Formula; Symmetry; Case; Functional; Remark; Result
ordered Ba0.5Sr0.5Te; R3m; -; HISS; -; "calculated largest E_g near the Fermi energy 2.776 eV; calculated gap between the highest occupied and lowest unoccupied levels 2.776 eV"
KYIn2I6; R3; neutral vacant iodine site (4-fold site), 30-atom supercell; DSH; doubtful; calculated largest E_g near the Fermi energy 2.097 eV